First-principles data

crystal	theory	remark	adsorption energy from the free atom (negative if bound) [eV]
one Al adatom on Si(111):F (one F on each surface Si)	rev-vdW-DF2	the same calculation in r2SCAN+rVV10 missed its lab check on metal adatoms; an idealized termination	-1.783